Calculated properties

Crystal & System & Theory & Remark & Mean high-frequency relative permittivity \\
\hline
polar orthorhombic (Pca21) Hf0.5Zr0.5O2 with Lu on 3.12% of the cation sites and Ta on 3.12% of the cation sites & stress-free, one quasi-random Hf15Zr15LuTaO64 cell & r2SCAN meta-GGA & not checked against measurements & 4.88 \\